Simulation summary

Task: estimate the r2SCAN+rVV10 result for the reaction O-Zr(C5H5)(NMe2)2* + OH → O-Zr(C5H5)(NMe2)(NMeCH2)* + H2O (hydrogen abstraction by a radical; following O-H* + ZrCp(NMe2)3 → O-Zr(C5H5)(NMe2)2* + HNMe2; the grafted Zr is bonded to one O of the surface) on OH-terminated α-cristobalite SiO<sub>2</sub>(101) with 4.9 OH nm⁻² as single silanols (1.63 nm² cell).
Answer: pre-reaction HOMO level of the slab relative to E<sub>vac</sub> -5.35 eV, slab LUMO energy relative to vacuum before the reaction step -1.30 eV, E<sub>HOMO</sub> − E<sub>vac</sub> of the slab after the reaction step with any gaseous product removed -3.67 eV and E<sub>LUMO</sub> − E<sub>vac</sub> of the slab after reaction, with any gaseous byproduct removed -2.24 eV